Simulation summary

r2SCAN run on Zr2Ti5Al13 (P4/mmm), (113) surface finished: E_vac − EF = 4.19 eV